Calculated properties

1. Si–N bond cleavage by aqueous OH⁻ in the silicon nitride cluster model Si(NH2)3-NH2, associative pathway, 4 additional explicit waters, etchant concentration 1 mol/L: DLPNO-CCSD(T)/CBS//B3LYP-D4 plus ωB97M-V/SMD solvation (remark: this method missed its lab check; ωB97M-V's Si-N barriers are far below those from measured etch rates) Δ‡G at 25 °C (greatest increase from the reactants or any preceding local minimum) 65.3 kJ/mol, base-10 logarithm of the per-bond Eyring rate in s⁻¹ at 25 °C and an etchant concentration of 1 mol L⁻¹ 1.3
2. clean W(110) surface, band of the C-C stretch of CH bonded to two C and W (mixed with the bend of CH bonded to two C and W; bend of CH bonded to two C and two W; the 3rd highest in wavenumber of 3 such; one mode per cell) at the reacting site after the step aniline → NHPh* + H* (aniline dissociates at a bond to H), 1.1 nm² supercell: GGA-PBEsol (remark: the product may have lower forms) average length of the stretching bonds 1.459 angstrom
3. zinc-blende gallium(III) arsenide in F-43m, manganese dopant on a gallium site (Mn(Ga)), charge -1, spin 5/2, about Td symmetry, nucleus: Ga with 4 As at 2.44 to 2.46 Å, 8.03 Å from the atom with the most spin, mean of 12 alike: DD-PBE0 on HSE06 geometries (remark: the isotropic part lacks core polarization) isotropic hyperfine parameter a(⁶⁹Ga) 2.27 MHz, axial hyperfine coupling constant b of ⁶⁹Ga (with A∥ = a + 2b) 0.10 MHz
4. amorphous indium gallium zinc oxide with an atomic ratio of In:Ga:Zn = 2:1:3, Zn atom (bonded to 4 O; 3.88 Å from the defect) at interstitial H (charge -1; as a hydroxyl; nearest metals Zn at 2.4 Å, Zn at 2.5 Å, Ga at 2.5 Å, In at 2.8 Å and Ga at 3.0 Å): r2SCAN meta-GGA (remark: such values missed their lab check; a learned potential made the glass; metals trap two of the electrons, and in HSE06 such forms are almost never as stable as charge +1; includes a lasting rearrangement of the glass) electric quadrupole interaction constant C_Q(⁶⁷Zn) 12.2 MHz, electric-field-gradient (EFG) asymmetry η 0.70
5. the aqueous cleavage of the Si-O bond of Si(OH)3-OH by water, 2 further explicit waters, in pure water, associative path: LC-ωPBE-D3(BJ)/SMD//B3LYP-D4 (remark: this method missed its lab check) Δ‡G at 25 °C (greatest increase from the reactants or any preceding local minimum) 96.7 kJ/mol, per-bond log10 TST rate (rate in s⁻¹) in water alone at T = 25 °C -4.2
6. O vacancy filled by one H in amorphous In-Al-Zn oxide, In:Al:Zn atomic ratio 3:1:2, mean across sites: DD-PBE0 (remark: a learned potential made the glass; not checked against measurements; leaves out levels buried in the valence band, so may be too shallow; some of its traps are shallow in r2SCAN, and may ionise in a larger cell) filled Kohn-Sham defect level relative to the conduction band minimum, charge -1 -1.59 eV
7. monoclinic hafnia, tin dopant on a hafnium site adjacent to a tin dopant on a hafnium site (Sn(Hf)–Sn(Hf)), charge +1, spin 1/2, about C1 symmetry, nucleus: O with 3 Hf at 2.03 to 2.16 Å, 2.83 Å from the atom with the most spin: HSE06 hybrid DFT ¹⁷O Fermi contact term -6.44 MHz, electron–nuclear dipolar coupling constant T for ¹⁷O (A∥ = A_iso + 2T) -7.66 MHz, e²qQ/h for ¹⁷O -1.17 MHz, EFG asymmetry (Vxx − Vyy)/Vzz 0.61, atomic spin population (Voronoi partitioning) 0.043 electrons, site-projected net spin of s character (PAW sphere) 0.001 electrons
8. substitutionally In-doped w-CdS (P6₃mc), In_Cd at 2.78% site fraction of the Cd sublattice, 5.5×10²⁰ cm⁻³, without spin-orbit coupling, r2SCAN+rVV10 cell size and shape kept as before doping, periodically spaced neutral dopants: HSE06 on r2SCAN geometries (remark: this method missed its lab check) computed doped-minus-undoped band gap difference using the host-like band edges -0.122 eV
9. ZnF2(101) surface, reaction Zn* + 2 F* + 2 SiCl4(g) → Zn vacancy + ZnCl2(g) + 2 SiFCl3(g) at a top Zn atom (originally bonded to 5 F), surface unit cell of 1.32 nm²: rev-vdW-DF2//r2SCAN+rVV10 (remark: r2SCAN+rVV10 missed its lab check on which materials etch) overall energy of reaction per atom etched 0.82 eV
10. Si–N bond cleavage by aqueous H2F3⁻ in the silicon nitride cluster model SiH(OH)2-NHSiH3, associative pathway, 3 additional explicit waters, etchant concentration 1 mol/L: ωB97M-V/SMD//B3LYP-D4 (remark: this method missed its lab check) complexation free energy at 25 °C (reactant complex minus separated reactants) 18.0 kJ/mol, first transition-state free energy with respect to infinitely separated reactants (silicon–fluorine bond formation and hydrogen transfer, 25 °C) 46.7 kJ/mol, Gibbs free energy of the intermediate (adduct) relative to the separated reactants at 25 °C -13.8 kJ/mol, Gibbs free energy change from the separated reactants to the product complex at 25 °C -40.4 kJ/mol
11. InGaZnO4 (IGZO) in P2/m, tungsten dopant on an indium site adjacent to a zinc-on-gallium antisite defect (W(In)–Zn(Ga)), Ga and Zn ordered in rows, charge +1, spin 1/2, on the In site with 6 O at a mean 2.19 Å, about C1 symmetry, nucleus: Ga with 5 O at 1.84 to 2.12 Å, 3.63 Å from the atom with the most spin: r2SCAN on HSE06 geometries (remark: the isotropic part lacks core polarization; in a test radical the isotropic part was over 25% off the all-electron value) isotropic hyperfine parameter a(⁶⁹Ga) 40.6 MHz, axial hyperfine coupling constant b of ⁶⁹Ga (with A∥ = a + 2b) 1.74 MHz
12. gas-phase dissociation InMe2(NEtMe) → InMe(NEtMe) + CH3: CCSD(T)//ωB97X-D3(BJ) (remark: not checked against measurements) bond cleavage energy at 0 K 2.73 eV
13. the reaction Sc(Me-amd)Cp2* → ScCp2* + Me-amd* on Al/Sc-terminated Al3Sc(111) precovered with 2.0 (Cp) per nm², 2.03 nm² cell, Me-amd: N,N'-dimethylacetamidinate: RPBE//rev-vdW-DF2 (remark: the barrier may be too high, as the path starts above the reactants' lowest state; the layer rearranges into a higher form than its reference, and a lower one may exist; DFT didn't follow the whole path; the clean surface's value is doubtful; it binds differently on the clean surface) transition-state energy relative to that on the clean surface, both referenced to the gas phase 2.58 eV
14. amorphous indium gallium zinc oxide with an atomic ratio of In:Ga:Zn = 2:3:1, Ga atom (neighbours O at 1.80, 1.87, 1.87 and 1.91 Å; nearest metal Ga at 3.13 Å), defect-free, melt-quenched sample 4: r2SCAN ΔSCF (remark: not checked against measurements; a learned potential made the glass) Ga 2p core-level shift (CLS) from the mean Ga binding energy in the pristine film 0.38 eV
15. amorphous In-Ga mixed oxide with a molar In-to-Ga ratio of 2:1, O atom (bonded to 2 In and 1 Ga at 1.79 to 2.43 Å), defect-free, melt-quenched sample 3: r2SCAN meta-GGA (remark: such values missed their lab check; a learned potential made the glass) oxygen-17 quadrupolar coupling C_Q 5.49 MHz, electric-field-gradient (EFG) asymmetry η 0.41
16. intermediate of the gas-phase ligand exchange Ru(CH2CHCH2)2(cod) + AlCl3 → Ru(CH2CHCH2)(cod)Cl + Al(CH2CHCH2)Cl2, singlet, with both the old and the new bonds; cod: 1,5-cyclooctadiene: r2SCAN-D4//ωB97X-D3(BJ) (remark: not checked against measurements) enthalpy at 298 K with respect to the infinitely separated reactants -47.1 kJ/mol